DFT results

Cs$_{3}$AuSe (Pnma, #62) / DFT-PBE / volume: 56.0 Å³/atom
BaVF$_{4}$ (Cmc2$_{1}$, #36) / r²SCAN+U / volume: 15.5 Å³/atom